Compound, Space group, System, Functional, Result
TlGeTaO5, "Pna2_1, no. 33", "temperature: 300, mass of: Tl, mass: 39.0", "Boltzmann equation in r²SCAN, with Tl's mass set to 39", "mean phonon Γ/ω at 300 K (r2SCAN BTE, atomic mass of one species altered) 4.52 %; relative coherence contribution to the lattice thermal conductivity at 300 K (BTE, r2SCAN, one element's mass changed) 54.18 %; four-phonon contribution to the total scattering rate of heat-carrying phonons at 300 K with one element's mass modified (BTE, r2SCAN) 18.5 %; phonon mean free path at 50% cumulative lattice thermal conductivity at 300 K (BTE, r2SCAN, one element's mass changed) 10.7 nm"
beryllium aluminum boride (BeAlB), "F-43m, no. 216", "temperature: 300, grain: 20, mass of: Be, mass: 3.0", "Boltzmann equation in r²SCAN+rVV10, with Be's mass set to 3", "mean phonon Γ/ω at 300 K (r2SCAN BTE, atomic mass of one species altered) 1.39 %; relative coherence contribution to the lattice thermal conductivity at 300 K (BTE, r2SCAN, one element's mass changed) 0.78 %; four-phonon contribution to the total scattering rate of heat-carrying phonons at 300 K with one element's mass modified (BTE, r2SCAN) 5.0 %; phonon mean free path at 50% cumulative lattice thermal conductivity at 300 K (BTE, r2SCAN, one element's mass changed) 127.6 nm"
Cu9Be5AuSi5S20, "I-4, no. 82", "temperature: 300, mass of: Au, mass: 63.5", "Boltzmann equation in r²SCAN, with Au's mass set to 63.5", "mean phonon Γ/ω at 300 K (r2SCAN BTE, atomic mass of one species altered) 2.93 %; four-phonon contribution to the total scattering rate of heat-carrying phonons at 300 K with one element's mass modified (BTE, r2SCAN) 15.3 %; phonon mean free path at 50% cumulative lattice thermal conductivity at 300 K (BTE, r2SCAN, one element's mass changed) 47.8 nm"
Sr9Mg4AgBi9 intermetallic, "Pmc2_1, no. 26", "temperature: 300, mass of: Mg, mass: 112.4", "Boltzmann equation in r²SCAN+rVV10, with Mg's mass set to 112.4", "mean phonon Γ/ω at 300 K (r2SCAN BTE, atomic mass of one species altered) 2.58 %; relative coherence contribution to the lattice thermal conductivity at 300 K (BTE, r2SCAN, one element's mass changed) 30.29 %; four-phonon contribution to the total scattering rate of heat-carrying phonons at 300 K with one element's mass modified (BTE, r2SCAN) 8.9 %; phonon mean free path at 50% cumulative lattice thermal conductivity at 300 K (BTE, r2SCAN, one element's mass changed) 20.6 nm"
zinc cobalt sulfide (Zn3CoS4), "I-42m, no. 121", "temperature: 300, mass of: Co, mass: 112.4", "Boltzmann equation in r²SCAN, with Co's mass set to 112.4", "mean phonon Γ/ω at 300 K (r2SCAN BTE, atomic mass of one species altered) 1.16 %; relative coherence contribution to the lattice thermal conductivity at 300 K (BTE, r2SCAN, one element's mass changed) 0.34 %; four-phonon contribution to the total scattering rate of heat-carrying phonons at 300 K with one element's mass modified (BTE, r2SCAN) 22.5 %; phonon mean free path at 50% cumulative lattice thermal conductivity at 300 K (BTE, r2SCAN, one element's mass changed) 418.9 nm"
calcium copper platinum oxide (CaCuPt2O6), "Cmmm, no. 65", "temperature: 300, mass of: Cu, mass: 195.0", "Boltzmann equation in r²SCAN, with Cu's mass set to 195", "mean phonon Γ/ω at 300 K (r2SCAN BTE, atomic mass of one species altered) 0.80 %; relative coherence contribution to the lattice thermal conductivity at 300 K (BTE, r2SCAN, one element's mass changed) 1.00 %; four-phonon contribution to the total scattering rate of heat-carrying phonons at 300 K with one element's mass modified (BTE, r2SCAN) 6.0 %; phonon mean free path at 50% cumulative lattice thermal conductivity at 300 K (BTE, r2SCAN, one element's mass changed) 95.6 nm"
cesium cadmium gallium telluride (Cs3CdGaTe4), "P2_12_12_1, no. 19", "temperature: 300, mass of: Te, mass: 32.1", "Boltzmann equation in r²SCAN, with Te's mass set to 32.1", "mean phonon Γ/ω at 300 K (r2SCAN BTE, atomic mass of one species altered) 9.94 %"
AgAuInAlTe4, "I-4, no. 82", "temperature: 300, mass of: Au, mass: 107.9", "Boltzmann equation in r²SCAN+rVV10, with Au's mass set to 107.9", "mean phonon Γ/ω at 300 K (r2SCAN BTE, atomic mass of one species altered) 10.7 %"